{"formula": "CuIn2Si2N5", "sg": "Aea2", "xc": "DFT-r2SCAN", "volume [Å3/atom]": 12.3}